Calculated properties

monoclinic ZrTiSi2 (C2/m, monoclinic) by optB86b-vdW -> mean atomic volume 16.3 Å3/atom
hexagonal Nb4SeS3 (P-6m2, hexagonal) by r2SCAN -> mean atomic volume 16.2 Å3/atom
trigonal LaCa2S3 (P-3m1, trigonal) by PBEsol -> mean atomic volume 23.0 Å3/atom
tetragonal AlSc2 (I4/mmm, tetragonal) by revTPSS -> mean atomic volume 20.8 Å3/atom
rhombohedral AlLiS2 (R-3m, rhombohedral) by PBEsol -> mean atomic volume 15.7 Å3/atom
CsMgP (P4/nmm) by r2SCAN -> mean atomic volume 29.2 Å3/atom
rhombohedral AlGa3As2Sb2 (R3m, rhombohedral), ε_[1-100] = -1%, uniaxial by r2SCAN -> mean atomic volume 25.8 Å3/atom
tetragonal NiHfSrAs2 (I-4m2, tetragonal) by HSE06 -> mean atomic volume 21.7 Å3/atom
monoclinic Zn3CdSe3Te (Cm, monoclinic), ε_[001] = +3%, uniaxial by Stillinger-Weber (force field) -> mean atomic volume 25.7 Å3/atom
orthorhombic MoMg2O5 (Cmcm, orthorhombic) by r2SCAN+D3(BJ)-ATM -> mean atomic volume 11.7 Å3/atom
rhombohedral Sn3GeSi6 (R3m, rhombohedral) by PET-MAD-S 1.6+D3(BJ) (machine-learned potential) -> mean atomic volume 24.3 Å3/atom
trigonal Ag2AuY3 (P-3m1, trigonal) by LAK -> mean atomic volume 24.9 Å3/atom